ωB97M-V//r²SCAN+rVV10 predicts that the reaction O-H* + Hf(NMe2)4 → O-Hf(NMe2)3* + HNMe2 (Hf(NMe2)4 = tetrakis(dimethylamido)hafnium) at a full inhibitor layer of trimethoxy(propyl)silane (bound by Si(nPr)(OMe)3 + H* → SiC5H13O2* + CH4O; 2.8 per nm²), less one molecule per cell, on amorphous SiO2 surface bearing 4.1 OH groups per nm² (surface cell area 1.45 nm²) (remark: not checked against measurements; one patch of a glass that a learned potential made; the slab has a lower form) has a transition-state energy (relative to the separated reactants) of -0.84 eV, an activation barrier (from the adsorbed state) of 0.14 eV, a reaction energy (from the separated reactants to the adsorbed products) of -2.18 eV and a reaction energy (from the separated reactants to the separated products) of -1.31 eV.